- tetragonal In4Ge2TeS [I-4]: hybrid DFT (HSE06) density 5.237 g/cm³, mean distance to the nearest neighbour 2.654 Å, lattice constant a 6.212 Å, lattice constant c 12.56 Å, mean distance from Te to its 4 nearest neighbours 2.897 Å, mean distance from S to its 4 nearest neighbours 2.686 Å
- cubic Sn2La [Fd-3m]: DFT (r2SCAN) density 7.258 g/cm³, mean distance to the nearest neighbour 3.302 Å, lattice constant a 8.831 Å, mean distance from the Sn site to its 6 nearest neighbours 3.122 Å
- tetragonal Sn2Ti [I4/mmm]: DFT (r2SCAN) density 7.514 g/cm³, mean distance to the nearest neighbour 2.980 Å, lattice constant a 3.643 Å, lattice constant c 9.501 Å, mean distance from the Ti site to its 10 nearest neighbours 3.035 Å
- hexagonal Sr3Na3AsSb2 [P-62m]: hybrid DFT (HSE06) density 3.940 g/cm³, mean distance to the nearest neighbour 3.159 Å, lattice constant a 8.140 Å, lattice constant c 4.776 Å, mean distance from the Sr site to its 11 nearest neighbours 3.593 Å